Calculated properties

Crystal & Space group & Theory & Wavelength (dip in reflectance) [nm] & Reflectance (dip in reflectance) [%] \\
\hline
BaZnPb & P63/mmc & r²SCAN & 520 & 37 \\